Ruddlesden-Popper Sr4Ti3O10, (001) film clamped to the lattice of SrRuO3, space group I4/mmm, the ideal Ruddlesden-Popper cell's axes a ≤ b, single domain at 0 K and fixed strain by r2SCAN+rVV10 with PBEsol's Born charges and ε∞ (remark: this method missed its lab check; functionals disagree on whether it's polar) => out-of-plane εr between E = −1 and +1 MV/cm 36.1, through-thickness polarization induced by a 1 MV/cm field 3.11 μC/cm2, out-of-plane energy storage density at 1 MV/cm 1.55 J/cm³
anatase-phase TiO₂, (001) epilayer, biaxial strain -3%, SG I41/amd, parent anatase axes, a ≤ b, single domain, T = 0 K, const. strain by DFT (LDA) (remark: the same calculation in r2SCAN+rVV10 missed its lab check; its symmetry isn't settled) => out-of-plane εr between E = −1 and +1 MV/cm 26.0, through-thickness polarization induced by a 1 MV/cm field 2.21 μC/cm2, out-of-plane energy storage density at 1 MV/cm 1.10 J/cm³
anatase polymorph of TiO₂ with substitution of 1 Ti by Be and 2 O by F in every 8 formula units, lowest-energy config. found, stress = 0, SG P1, ideal anatase axes, a ≤ b, single domain, const. strain, T = 0 K by r2SCAN+rVV10 with PBEsol's Born charges and ε∞ (remark: this method missed its lab check; the cell is polar, so this may be a frozen ferroelectric's response) => a-axis relative permittivity between −1 and +1 MV/cm 48.7, field-induced polarization along a at 1 MV/cm (stiffer sense) 4.17 μC/cm2, energy-storage density W at E = 1 MV/cm (E ∥ a, stiffer sense) 2.06 J/cm³, polarization change ΔP along a under 1 MV/cm applied in the dielectrically softer sense 4.29 μC/cm2, stored energy density at 1 MV/cm along a (softer field polarity) 2.13 J/cm³
rutile-type TiO₂ with 2 substitutional Sc on the Ti sublattice and 1 vacancy on the O sublattice per 12-formula-unit cell, lowest arrangement found, stress-free, space group Pm, the ideal rutile cell's axes a ≤ b, single domain at 0 K and fixed strain by DFT (LDA) (remark: the same calculation in r2SCAN+rVV10 missed its lab check; the rutile cell can't hold a distortion that may lower it; seems to include a switch that may be irreversible; the cell is polar, so this may be a frozen ferroelectric's response; undoped rutile TiO2 comes out much too soft) => effective dielectric constant along the c axis over a ±1 MV/cm field range 149, P_ind (1 MV/cm, c axis, stiffer polarity) 6.91 μC/cm2, dielectric energy density at 1 MV/cm along the stiffer of the ±c directions 3.17 J/cm³, field-induced polarization at 1 MV/cm along c (softer field polarity) 19.33 μC/cm2, U_stored (E = 1 MV/cm, E ∥ c, softer polarity) 7.55 J/cm³
TiO₂/SnO₂ superlattice (rutile phase, (110) stacking), 1 and 1 cation planes in turn, stress-free, space group Pm, the ideal rutile cell's axes a ≤ b, single domain at 0 K and fixed strain by DFT-PBEsol (remark: the same calculation in r2SCAN+rVV10 missed its lab check; the cell is polar, so this may be a frozen ferroelectric's response; undoped rutile TiO2 comes out much too soft) => relative permittivity perpendicular to the layers, evaluated between ±1 MV/cm 24.6, induced polarization perpendicular to the layers at E = 1 MV/cm 2.09 μC/cm2, capacitive energy density with an electric field of 1 MV/cm across the layers 1.04 J/cm³
anatase polymorph of TiO₂ with 1 O-site vacancy and substitution of 2 Ti by Lu per 8 formula units, lowest-energy config. found, stress = 0, SG P1, ideal anatase axes, a ≤ b, single domain, const. strain, T = 0 K by r2SCAN+rVV10 with PBEsol's Born charges and ε∞ (remark: this method missed its lab check; the anatase cell is probably only metastable; the anatase cell is partly reconstructed) => εr along b between E = −1 and +1 MV/cm 22.5, induced polarization ΔPb at 1 MV/cm (E ∥ b, polarity with the weaker response) 1.88 μC/cm2, Wst (1 MV/cm, E ∥ b, stiffer sense) 0.95 J/cm³, induced polarization along b at 1 MV/cm for the field polarity with the larger response 1.92 μC/cm2, stored energy density U under an electric field of 1 MV/cm in the more polarizable sense along b 0.94 J/cm³
perovskite SrTiO3 with 1 Mg for Ti and 2 Nb for Ti in 8 formula units, lowest arrangement found, stress-free, space group P1, pseudocubic axes a ≤ b ≤ c, single domain at 0 K and fixed strain by DFT-PBEsol (remark: the same calculation in r2SCAN+rVV10 missed its lab check; seems to include a switch that may be irreversible; the cell is polar, so this may be a frozen ferroelectric's response; its symmetry isn't settled; omits the quantum motion that keeps real SrTiO3 non-polar) => a-axis relative permittivity between −1 and +1 MV/cm 187, field-induced polarization along a at 1 MV/cm (stiffer sense) 11.69 μC/cm2, energy-storage density W at E = 1 MV/cm (E ∥ a, stiffer sense) 4.24 J/cm³, polarization change ΔP along a under 1 MV/cm applied in the dielectrically softer sense 21.18 μC/cm2, stored energy density at 1 MV/cm along a (softer field polarity) 3.78 J/cm³
(Y, Nb) co-doped SrHfO₃ perovskite (1 Y and 1 Nb on Hf sites per 8 f.u.), lowest arrangement found, stress-free, space group P-1, pseudocubic axes a ≤ b ≤ c, single domain at 0 K and fixed strain by DFT (LDA) (remark: not checked against measurements) => a-axis relative permittivity between −1 and +1 MV/cm 41.7, induced polarization along the a axis at E = 1 MV/cm 3.60 μC/cm2, energy storage density (ESD) for a field of 1 MV/cm parallel to a 1.78 J/cm³
Ruddlesden-Popper Sr2TiO4, (001) film clamped to the lattice of SrVO3, space group I4/mmm, the ideal Ruddlesden-Popper cell's axes a ≤ b, single domain at 0 K and fixed strain by r2SCAN+rVV10 with PBEsol's Born charges and ε∞ (remark: this method missed its lab check) => out-of-plane εr between E = −1 and +1 MV/cm 20.8, through-thickness polarization induced by a 1 MV/cm field 1.76 μC/cm2, out-of-plane energy storage density at 1 MV/cm 0.88 J/cm³
(Lu + F)-doped rutile TiO₂ (8-f.u. cell, 1 Ti replaced with Lu, 1 O replaced with F), stress-free orthorhombic cell (Imm2), most stable ordering examined, axes of the rutile prototype with a ≤ b, constant-strain values for one domain at 0 K by r2SCAN+rVV10 with PBEsol's Born charges and ε∞ (remark: this method missed its lab check; undoped rutile TiO2 comes out much too soft) => εr along b between E = −1 and +1 MV/cm 94.0, induced polarization ΔPb at 1 MV/cm (E ∥ b, polarity with the weaker response) 8.19 μC/cm2, Wst (1 MV/cm, E ∥ b, stiffer sense) 4.07 J/cm³, induced polarization along b at 1 MV/cm for the field polarity with the larger response 8.28 μC/cm2, stored energy density U under an electric field of 1 MV/cm in the more polarizable sense along b 4.10 J/cm³
(111) SrTiO₃/LaScO₃ perovskite SL, 2 and 2 cation planes in turn, stress-free, space group P1, pseudocubic axes a ≤ b ≤ c, single domain at 0 K and fixed strain by DFT (LDA) (remark: the same calculation in r2SCAN+rVV10 missed its lab check; the cell is polar, so this may be a frozen ferroelectric's response; omits the quantum motion that keeps real SrTiO3 non-polar) => relative permittivity perpendicular to the layers, evaluated between ±1 MV/cm 48.1, polarization induced by 1 MV/cm (normal to the layers, in the stiffer sense) 4.09 μC/cm², energy density stored at 1 MV/cm (normal to the layers, in the stiffer sense) 2.02 J/cm³, polarization induced by 1 MV/cm (normal to the layers, in the softer sense) 4.25 μC/cm², energy density stored at 1 MV/cm (normal to the layers, in the softer sense) 2.13 J/cm³
perovskite (SrTiO₃)_4 cell with 1 O missing and Y occupying 2 of the Ti positions, lowest-energy configuration found, zero stress, space group Pm, pseudocubic axes a ≤ b ≤ c, single-domain response at 0 K and constant strain by DFT (LDA) (remark: the same calculation in r2SCAN+rVV10 missed its lab check; omits the quantum motion that keeps real SrTiO3 non-polar) => a-axis relative permittivity between −1 and +1 MV/cm 23.2, field-induced polarization along a at 1 MV/cm (stiffer sense) 1.96 μC/cm2, energy-storage density W at E = 1 MV/cm (E ∥ a, stiffer sense) 0.98 J/cm³, polarization change ΔP along a under 1 MV/cm applied in the dielectrically softer sense 1.97 μC/cm2, stored energy density at 1 MV/cm along a (softer field polarity) 0.98 J/cm³
perovskite SrTiO3 with 1 Zr for Ti in 4 formula units, (001) film at -1% biaxial strain, space group P1, pseudocubic axes a ≤ b, single domain at 0 K and fixed strain by r2SCAN+rVV10 with PBEsol's Born charges and ε∞ (remark: this method missed its lab check; for one orientation of the dopants; the cell is polar, so this may be a frozen ferroelectric's response; omits the quantum motion that keeps real SrTiO3 non-polar) => out-of-plane εr between E = −1 and +1 MV/cm 42.9, induced polarization along the film normal at E = 1 MV/cm (stiffer bias polarity) 3.50 μC/cm2, stored energy density U (E = 1 MV/cm, out of plane, stiffer polarity) 1.73 J/cm³
perovskite CaZrO3, (111) film at 0% biaxial strain, space group P21/c, pseudocubic axes a ≤ b ≤ c, single domain at 0 K and fixed strain by DFT-PBEsol (remark: not checked against measurements) => out-of-plane εr between E = −1 and +1 MV/cm 44.1, through-thickness polarization induced by a 1 MV/cm field 3.81 μC/cm2, out-of-plane energy storage density at 1 MV/cm 1.89 J/cm³
rs-MgO, single-domain R3̄m phase at 0 K, (111) thin film with -1% in-plane biaxial strain, axes apc ≤ bpc ≤ cpc, strain held fixed by DFT (LDA) (remark: not checked against measurements; r2SCAN+rVV10 misses the rise in permittivity seen in real (Be,Mg)O films) => out-of-plane εr between E = −1 and +1 MV/cm 9.00, through-thickness polarization induced by a 1 MV/cm field 0.71 μC/cm2, out-of-plane energy storage density at 1 MV/cm 0.35 J/cm³
rock-salt MgO with 4 Be for Mg in 16 formula units, one quasi-random cell, (111) film at +1% biaxial strain, space group P1, pseudocubic axes a ≤ b ≤ c, single domain at 0 K and fixed strain by r2SCAN+rVV10 with PBEsol's Born charges and ε∞ (remark: not checked against measurements; for one orientation of the dopants; r2SCAN+rVV10 misses the rise in permittivity seen in real (Be,Mg)O films) => out-of-plane εr between E = −1 and +1 MV/cm 9.31, through-thickness polarization induced by a 1 MV/cm field 0.74 μC/cm2, out-of-plane energy storage density at 1 MV/cm 0.37 J/cm³